Simulation summary

[HSE06 hybrid DFT] Y2Zn2Al, (100)-oriented film, with a thickness of about 10 Å, orientation given in the ordered crystal's own axes: electronic DOS in a window of about ±0.2 eV centered on the Fermi energy = 0.748 states/eV per atom
[r2SCAN+SOC] Hf2Nb2C3 in C2/m, (001) surface, 10.7 Å film: electronic DOS in a window of about ±0.2 eV centered on the Fermi energy = 0.512 states/eV per atom
[r2SCAN+SOC] PdAu2Cu2Zn2(0 0 1) surface in C2/m, no. 12, 6.3 Å slab: electronic DOS in a window of about ±0.2 eV centered on the Fermi energy = 0.346 states/eV per atom
[DFT (PBEsol)] SrPd2GaSi(1 0 0) surface in P4/nmm, no. 129, 8.6 Å slab (remark: doubtful): electronic DOS in a window of about ±0.2 eV centered on the Fermi energy = 0.669 states/eV per atom
[WC] SrPt2Ge(10-10) surface in P6_3/mmc, no. 194, 11.3 Å slab: electronic DOS in a window of about ±0.2 eV centered on the Fermi energy = 0.486 states/eV per atom
[HSE06 hybrid DFT] ScZr5N6 in C2/m, (010) surface, 9.6 Å film: electronic DOS in a window of about ±0.2 eV centered on the Fermi energy = 0.291 states/eV per atom
[r2SCAN meta-GGA] ScNb2B6 in P6/mmm, (10-10) surface, 4.6 Å film: electronic DOS in a window of about ±0.2 eV centered on the Fermi energy = 0.448 states/eV per atom
[DFT (PBEsol)] LaInO(1 0 0) surface in P4/nmm, no. 129, 10.1 Å slab: electronic DOS in a window of about ±0.2 eV centered on the Fermi energy = 0.250 states/eV per atom
[r2SCAN meta-GGA] Sc3AgIn2 in P4/mmm, (110) surface, 9.5 Å film (remark: doubtful): electronic DOS in a window of about ±0.2 eV centered on the Fermi energy = 0.878 states/eV per atom
[DFT (PBEsol)] ordered Hf0.5Ti1.5CN(1 1 0) surface in P4mm, no. 99, 8.7 Å slab: electronic DOS in a window of about ±0.2 eV centered on the Fermi energy = 0.229 states/eV per atom
[vdW-DF] YSc2CuAl3Ge2(0 1 0) surface in Amm2, no. 38, 17.7 Å slab: electronic DOS in a window of about ±0.2 eV centered on the Fermi energy = 0.456 states/eV per atom
[BEEF-vdW] Zr6GeSb2(10-10) surface in P-62m, no. 189, 19.5 Å slab: electronic DOS in a window of about ±0.2 eV centered on the Fermi energy = 0.701 states/eV per atom
[HSE06 hybrid DFT] BaCaZn in I4mm, no. 107: electronic DOS in a window of about ±0.2 eV centered on the Fermi energy = 0.867 states/eV per atom, mean magnitude of the group velocity on the Fermi surface = 3.925 10⁵ m/s
[HSE06 hybrid DFT] BaZn2AlSn in I4mm, no. 107: electronic DOS in a window of about ±0.2 eV centered on the Fermi energy = 0.297 states/eV per atom
[DFT-LDA] FeCoPI in Pmm2, no. 25, isolated sheet, 1L: electronic DOS in a window of about ±0.2 eV centered on the Fermi energy = 0.604 states/eV per atom
[r2SCAN+D3(BJ)] ZrMo2Se4Te2 in Cm, no. 8: electronic DOS in a window of about ±0.2 eV centered on the Fermi energy = 0.469 states/eV per atom
[r2SCAN+SOC] Ta3WMo2(1 0 1) surface in P4/mmm, no. 123, 9.1 Å slab: electronic DOS in a window of about ±0.2 eV centered on the Fermi energy = 0.798 states/eV per atom
[r2SCAN meta-GGA] Sc2FeIn in P4/mmm: electronic DOS in a window of about ±0.2 eV centered on the Fermi energy = 0.339 states/eV per atom, mean magnitude of the group velocity on the Fermi surface = 4.885 10⁵ m/s
[HSE06 hybrid DFT] ScRh2Si2(1 0 0) surface in I4/mmm, no. 139, 5.9 Å slab: electronic DOS in a window of about ±0.2 eV centered on the Fermi energy = 0.322 states/eV per atom
[HSE06 hybrid DFT] YNi2Zn4 in I4/mmm, (100) surface, 9.5 Å film: electronic DOS in a window of about ±0.2 eV centered on the Fermi energy = 0.354 states/eV per atom
[r2SCAN+SOC] MgHfZn in P4/nmm, (100) surface, 8.0 Å film: electronic DOS in a window of about ±0.2 eV centered on the Fermi energy = 0.601 states/eV per atom
[vdW-DF] HfAuAg(1 1 0) surface in P4/mmm, no. 123, 5.0 Å slab: electronic DOS in a window of about ±0.2 eV centered on the Fermi energy = 0.699 states/eV per atom
[optB88-vdW] HfZrMoZn in F-43m: electronic DOS in a window of about ±0.2 eV centered on the Fermi energy = 0.873 states/eV per atom, mean magnitude of the group velocity on the Fermi surface = 3.847 10⁵ m/s
[HSE03] CaPt3Si in I4mm, no. 107: electronic DOS in a window of about ±0.2 eV centered on the Fermi energy = 0.207 states/eV per atom
[DFT (PBEsol)] SrMgZnGe2(1 0 0) surface in I-4m2, no. 119, 6.6 Å slab (remark: doubtful): electronic DOS in a window of about ±0.2 eV centered on the Fermi energy = 0.480 states/eV per atom
[v2-sregTM] Mg2PdAl(0001) surface in P6_3/mmc, no. 194, 8.6 Å slab: electronic DOS in a window of about ±0.2 eV centered on the Fermi energy = 0.294 states/eV per atom
[AM05] VRh2, (100)-oriented film, thickness ≈ 10 Å, Pt substituted for the outermost Rh: electronic DOS in a window of about ±0.2 eV centered on the Fermi energy = 1.030 states/eV per atom
[HSE06 hybrid DFT] PdAuIn2(1 1 0) surface in P4/mmm, no. 123, 4.7 Å slab (remark: doubtful: the k-mesh, or the interpolation on it, may be too coarse): electronic DOS in a window of about ±0.2 eV centered on the Fermi energy = 0.222 states/eV per atom
[r2SCAN+SOC] CoNiInSb(1 0 0) surface in P2_1, no. 4, 4.9 Å slab: electronic DOS in a window of about ±0.2 eV centered on the Fermi energy = 0.601 states/eV per atom, highest spin magnetic moment among all atomic sites = 1.755 μB, max. abs. orbital moment on a single atom = 0.085 μB
[TM] In3Te in R-3m, no. 166: electronic DOS in a window of about ±0.2 eV centered on the Fermi energy = 0.407 states/eV per atom, mean magnitude of the group velocity on the Fermi surface = 9.392 10⁵ m/s
[r2SCAN meta-GGA] Mg4In5Ga, (001) film, about 14 Å thick (on the ordered crystal's own axes) (remark: doubtful): electronic DOS in a window of about ±0.2 eV centered on the Fermi energy = 0.365 states/eV per atom
[DFT (PBEsol)] Nb3W2Mo2 in R-3m, no. 166: electronic DOS in a window of about ±0.2 eV centered on the Fermi energy = 0.521 states/eV per atom, shear modulus (VRH average) = 103.9 GPa, E_VRH = 274.0 GPa, stiffness matrix element C11 = 382.5 GPa, stiffness matrix element C12 = 175.7 GPa, stiffness matrix element C13 = 197.1 GPa